Computed values

According to HSE06 hybrid DFT, KTlSe2 (I4/mcm) has a formation energy of -0.74 eV per atom.

At the DFT (PBE) level, Y4Os3Ga5 (Amm2) shows a density of 9.49 g/cm³, an energy above competing phases of 25 meV/atom, a cohesive energy of 5.09 eV/atom and a states at Fermi level of 0.71 per eV per atom.

According to r2SCAN+D4, TiI2F2 (Immm) has a volume of 27.4 Å³ per atom.

At the HSEsol level, CsPbBr3 (C2/m) shows a formation energy of -1.38 eV per atom.